Computed values

| compound | symmetry | system | functional | remark | result |
|---|---|---|---|---|---|
| LaRu4Y | F-43m, No. 216 | platinum replacing ruthenium, substitution level 1/16 | N12 | doubtful: it includes the strain energy of another functional's geometry | ΔE_sub -1.57 eV |
| A15 Nb3Sn | Pm-3n | Zr substituting for Nb, 1 in 24 | GGA-PBEsol | doubtful: the cells may differ in a second way, such as a distortion that only some of them made, so their differences needn't come from the stated change | electronic DOS in a window of about ±0.4 eV centered on the Fermi energy 1.164 states/eV per atom |
| Pt6TaV | P4/mmm, No. 123 | neutral tantalum antisite on the platinum site (next to 8 Pt and 4 V), 32-atom supercell, elemental reference states | r²SCAN+rVV10 | - | formation energy E_f 0.31 eV |
| Zr5Sb3As | P63/mcm | Pb substituting for Sb, 1 in 12 | r²SCAN+SOC | doubtful: it includes the strain energy of another functional's geometry | ΔE_sub 0.69 eV |
| AuBa2O6Y | Fm-3m, No. 225 | selenium replacing oxygen, substitution level 1/24 | HSE06 | - | calculated maximum gap around the Fermi energy 2.095 eV; calculated occupied-unoccupied gap 2.095 eV |
| Pd4Ni2Ge2Si | Amm2 | (010) surface, 16.3 Å film | N12 | - | electronic DOS in a window of about ±0.2 eV centered on the Fermi energy 0.324 states/eV per atom |
| L21 AlCo2Zr | - | - | PBEsol+DMFT | - | largest paramagnetic-state d-shell local moment at long times 0.387 Bohr magnetons; highest instantaneous on-site magnetic moment of the d electrons 1.432 Bohr magnetons |
| Br5ClCs2Ir | I4mm, No. 107 | (100) surface plane, t_film = 7.4 Å | HSE06 | - | calculated energy gap 1.25 eV |
| AlAuS2 | Ibam, No. 72 | mercury replacing aluminum, substitution level 1/8 | rev-vdW-DF2 | - | ΔE_sub 3.24 eV |
| Mo2Ta2W3 | - | (10-11)-oriented film, roughly 11 angstroms thick, using the ordered phase's crystallographic axes, outermost tantalum atoms replaced by niobium | GGA-PBEsol | - | vacuum work function 3.86 eV |
| HfMoN6Zr4 | Pm, No. 6 | - | MACE-MPA-0 (machine-learned potential) | - | K0 254 GPa |
| Hf2Ir2La | I4/mmm, No. 139 | - | r²SCAN | - | a-axis length 4.507 Å; length of lattice vector c 11.04 Å |
| NiAuZn3 | P21/m | (010) surface, 3.7 Å film | HSE06 | doubtful: it includes the strain energy of another functional's geometry | specific surface energy 1.11 J/m^2 |
| BaLi2MnO8V2 | P-3, No. 147 | neutral lithium vacancy, periodic cell with 42 atoms | r²SCAN+rVV10 | - | net spin magnetisation per cell 14 Bohr magnetons; maximum spin magnetic moment on a single atom 3.954 Bohr magnetons |
| MgPd4Zn3 | P4/mmm | neutral Pd-on-Mg antisite, 32-atom cell | GGA-PBEsol | - | electronic DOS in a window of about ±0.4 eV centered on the Fermi energy 0.241 states/eV per atom |
| Ag4RhSc5 | P4/mmm, No. 123 | - | optB88-vdW | doubtful | electronic DOS in a window of about ±0.2 eV centered on the Fermi energy 0.881 states/eV per atom |
| Cu5MnPt2 | Pbam, No. 55 | - | GGA-PBEsol | - | electronic DOS in a window of about ±0.4 eV centered on the Fermi energy 0.372 states/eV per atom; maximum spin magnetic moment on a single atom 3.657 Bohr magnetons |
| ordered Sn0.25Ge0.1875Si0.5625 | Pm, No. 6 | neutral interstitial germanium, 32-atom supercell, elemental reference states | LDA | doubtful: it includes the strain energy of another functional's geometry | formation energy E_f 2.55 eV |
| C2N3VZr4 | Imm2, No. 44 | neutral zirconium vacancy (site 3 of 4), 30-atom supercell, elemental reference states | PET-OMat-S (machine-learned potential) | - | formation energy E_f 4.30 eV |
| Al5As4N | Cm, No. 8 | (010) surface plane, t_film = 7.7 Å | HISS | - | calculated direct band gap 2.281 eV |
| BiP2Te3Y6 | P-1, No. 2 | neutral yttrium vacancy (next to 1 Bi, 2 P and 3 Te), 36-atom supercell, elemental reference states | GGA-PBEsol | - | formation energy E_f 2.95 eV |
| As3Ga2In2P | Amm2, No. 38 | titanium replacing indium, substitution level 1/8 | HSE06 | - | ΔE_sub -0.24 eV |
| scandium(III) phosphate (ScPO4) | Cmcm, No. 63 | - | r²SCAN | - | ΔHf -3.15 eV atom⁻¹ |
| AlNiW | Cmmm, No. 65 | (100) surface plane, t_film = 8.1 Å | r²SCAN | - | calculated energy gap 0.00 eV |